| Compound | Symmetry | Functional | Lowest zone-centre optic mode frequency (negative when imaginary) [1/cm] |
|---|---|---|---|
| Li2GeO3 | Cc | SevenNet-l3i5 (machine-learned potential) | 127.7 |